First-principles data

Within LDA, a sheet of MoSTe (P63mc) (5 layers) (remark: doubtful) is found to have a work function of 3.63 eV.

Within PBEsol, a HfSi(10-10) slab (P6$_{3}$/mmc) (12.8 Å film) is found to have a work function of 4.52 eV.

an AlBP$_{2}$(100) slab (C2/m) (5.9 Å film) was studied in PBEsol, where its work function equals 4.86 eV.

Within AM05, a HfWCo$_{2}$Si$_{2}$(010) slab (Pmc2$_{1}$) (7.1 Å film) is found to have a work function of 3.52 eV.

a face-centered cubic Au(311) slab (6.2 Å film) was studied in PBE, where its work function equals 5.15 eV. Measurements on Au (Fm-3m) find a work function of 5.1 eV (photoelectric).

Within r²SCAN, a CoNi$_{2}$Si$_{6}$(100) slab (I4/mmm) (7.6 Å film) is found to have a work function of 5.00 eV.

a TiAl(010) slab (C2/m) (7.3 Å film) was studied in PBEsol, where its work function equals 3.52 eV.

Within LDA, a TiSi2-type TiGe$_{2}$(001) slab (10.9 Å film) is found to have a work function of 4.38 eV.